Computed values

Be on Ta's site in amorphous Ru37Ta37N26, mean over sites | RPBE on r2SCAN geometries (remark: not checked against measurements; a learned potential made the glass; only 1 site gave a value; sites were chosen for an easy hop of the host's atom) | Em into a neighbouring V_Ta: 0.12 eV
substitutional B on the Ta site in amorphous TaC, site-averaged | RPBE on r2SCAN geometries (remark: not checked against measurements; a learned potential made the glass; sites were chosen for an easy hop of the host's atom) | Em into a neighbouring V_Ta: 0.96 eV